| formula | symmetry | system | method | elastic Debye temperature [K] |
|---|---|---|---|---|
| monoclinic Pd₂Cd | #12 | - | r2SCAN meta-GGA | 257.9 |
| Rb2GeSb2 | Ibam | on the lattice of Rb2SnSb2 | r2SCAN meta-GGA | 130.2 |